[GGA-PBE] SrMgH₄ [Cmc2₁, orthorhombic], at a pressure of 2 GPa (remark: without LO-TO splitting): highest phonon wavenumber at q = 0 (without LO–TO splitting) = 1437 cm⁻¹